[harmonic transition-state theory on optB88-vdW//rev-vdW-DF2] H loss from adsorbed HCOOH to give COOH* and H* on Mo(110) after preadsorption of 2.3 C5H5 per nm², supercell area of 1.75 nm² (remark: the same calculation in rev-vdW-DF2 missed its lab check on clean surfaces' barriers; the barrier may be too high, as the path starts above the reactants' lowest state): log₁₀ of the forward rate constant kf (s⁻¹) at 200 °C = 10.1